First-principles data

compound	symmetry	system	functional	remark	result	expt.
Fm-3m Rb2O(111) on I4/mmm Na2HgO2(110), fit 4	-	-	r2SCAN+rVV10	-	work of separation 0.248 J/m²; shortest distance across 3.10 Å; interface dipole -1.24 eV	-
amorphous Ca2Sc2O5 on GaN	-	-	DFT (r2SCAN)	a learned potential made the glass	insulator density 3.12 g/cm³; insulator's optical permittivity 3.50	-
MgO (100) (Fm-3m)/AgIn5Se8 (001) (P-42m) heterojunction	-	-	r2SCAN+rVV10 with HSE06 band edges	-	valence offset (film less substrate) -0.515 eV; conduction offset (film less substrate) 5.00 eV	-
SrMoO4 (001) (I41/a)/Ge (100) (Fd-3m) heterojunction	-	-	r2SCAN+rVV10 with HSE06 band edges	-	valence offset (film less substrate) -4.96 eV; conduction offset (film less substrate) -0.451 eV	-
PbSe (100) (Fm-3m)/In2O3 (100) (Ia-3) heterojunction	-	-	r2SCAN+rVV10 with HSE06 band edges	-	valence offset (film less substrate) 3.09 eV; conduction offset (film less substrate) 0.798 eV	-
PtCoO2 (01-12) (R-3m) on a MgSb2O6 (001) (P42/mnm) substrate, lattice match 2	-	-	r2SCAN+rVV10	this method failed a lab check: work of separation	work of separation 1.83 J/m²	-
KAlF4 (001) (P4/mbm) on a TlAlF4 (001) (P4/mmm) substrate	-	-	r2SCAN+rVV10	-	work of separation 0.658 J/m²; shortest distance across 2.64 Å; interface dipole -0.778 eV	-
Mo5Ge3 (100) (I4/mcm) contact on RbAlF4 (001) (P4/mbm)	-	-	r2SCAN+rVV10 with HSE06 band edges	this method failed a lab check: a barrier's change between two metals on one substrate	electron barrier 3.97 eV; hole barrier 5.69 eV	-
CdTe (100) (F-43m) on a KInTe2 (211) (I4/mcm) substrate	-	-	r2SCAN+rVV10	-	work of separation 0.352 J/m²; shortest distance across 2.89 Å; interface dipole 1.04 eV	-
Fm-3m KF(100) on Fm-3m MgS(100)	-	-	r2SCAN+rVV10 with HSE06 band edges	-	valence offset (film less substrate) -5.08 eV; conduction offset (film less substrate) -0.515 eV	-
Pt (111) (Fm-3m) on a Ti (10-10) (P63/mmc) substrate	-	-	r2SCAN+rVV10	-	work of separation 6.32 J/m²; shortest distance across 2.40 Å; contact potential 1.85 eV	-
NaCl (100) (Fm-3m) on an As2Te3 (100) (C2/m) substrate	-	-	r2SCAN+rVV10	-	work of separation 0.167 J/m²; shortest distance across 3.16 Å; interface dipole -0.0353 eV	-
Fdd2 PtF4(100) on P-3m1 Ba3MgNb2O9(0001)	-	-	r2SCAN+rVV10 with HSE06 band edges	-	valence offset (film less substrate) -1.12 eV; conduction offset (film less substrate) -2.07 eV	-
P63/mmc Nb2AlC(0001) on R-3 CaSnF6(01-12)	-	-	r2SCAN+rVV10	-	shortest distance across 2.02 Å; interface dipole 0.789 eV	-
Pm-3m Sr3SnO(110) on Immm Nb3B4(101), fit 2	-	-	r2SCAN+rVV10	-	work of separation 1.98 J/m²; shortest distance across 2.64 Å; contact potential -2.05 eV	-
R-3c LaCuO3(10-14) on Pnma CaTiO3(001)	-	-	r2SCAN+rVV10	this method failed a lab check: work of separation	work of separation 2.47 J/m²	-
Pnma MoO3(100) on P-3m1 MgCl2(0001)	-	-	r2SCAN+rVV10 with HSE06 band edges	-	valence offset (film less substrate) -0.685 eV; conduction offset (film less substrate) -4.48 eV	-
P63/mmc BN(0001) on P-3m1 La2O3(0001)	-	-	r2SCAN+rVV10 with HSE06 band edges	-	valence offset (film less substrate) 0.104 eV; conduction offset (film less substrate) 0.347 eV	-
ScB2 (10-11) (P6/mmm) contact on HfO2 (11-1) (P21/c)	-	-	r2SCAN+rVV10 with HSE06 band edges	this method failed a lab check: a barrier's change between two metals on one substrate	electron barrier 1.58 eV; hole barrier 4.09 eV	-
Ca3BiN (110) (Pm-3m)/CsPbF3 (110) (Pm-3m) heterojunction	-	-	r2SCAN+rVV10 with HSE06 band edges	-	valence offset (film less substrate) 3.11 eV; conduction offset (film less substrate) 1.05 eV	-
Hg4Al6Te13	I-43m	-	r2SCAN+rVV10	-	volume 37.4 Å³ per atom	-
Ru2Si on InAlP2 (110)	-	-	DFT (r2SCAN)	-	interface energy 0.477 J/m²	-
Fm-3m Cu(100) on Pm-3m ScAl3(100), fit 2	-	-	r2SCAN+rVV10	-	work of separation 3.25 J/m²; shortest distance across 2.42 Å; contact potential 0.150 eV	-
CaO (100) (Fm-3m)/HoN (100) (Fm-3m) heterojunction, lattice match 2	-	-	r2SCAN+rVV10 with HSE06 band edges	4f levels left out	valence offset (film less substrate) -2.28 eV; conduction offset (film less substrate) 2.20 eV	-
CaSO4 (100) (Cmcm)/CdS (10-10) (P63mc) heterojunction, lattice match 2	-	-	r2SCAN+rVV10 with HSE06 band edges	-	valence offset (film less substrate) -2.42 eV; conduction offset (film less substrate) 3.60 eV	-
Tl3Ga5O12	Cm	-	derived from HSE06 and from an estimate of the branch point (r2SCAN+rVV10)	-	shifted height of the branch point above the conduction-band bottom 0.71 eV	-
Ti4Ni2O	Fd-3m	-	DFT (r2SCAN)	-	shear modulus 100 GPa; Young's modulus 251 GPa	Ti4Ni2O (phase not stated): Young's modulus = 261.9 GPa (reaction phase in brazed joint, nanoindentation)
Y5Si3 (10-10) (P63/mcm) on a SrS (100) (Fm-3m) substrate	-	-	r2SCAN+rVV10	-	shortest distance across 2.77 Å; interface dipole 0.477 eV	-
ErCo2B2	I4/mmm	partner: Cu(001)	r2SCAN+rVV10	-	work of adhesion to Cu(001) by r2SCAN+rVV10 3.71 J/m²; wetting ratio with Cu(001) by r2SCAN+rVV10 0.91	-
NaI (110) (Fm-3m)/InGaSb2 (112) (P-4m2) [zincblende (110)] heterojunction, lattice match 3	-	-	r2SCAN+rVV10 with HSE06 band edges	-	valence offset (film less substrate) -2.37 eV; conduction offset (film less substrate) 1.99 eV	-
Ir (100) (Fm-3m) on a MgO (100) (Fm-3m) substrate	-	-	r2SCAN+rVV10	-	shortest distance across 2.23 Å; interface dipole 2.18 eV	-
In (001) (I4/mmm) contact on AlInN2 (010) (Pmc21) [wurtzite (10-10)]	-	-	r2SCAN+rVV10 with HSE06 band edges	this method failed a lab check: a barrier's change between two metals on one substrate	electron barrier 0.600 eV; hole barrier 1.91 eV	-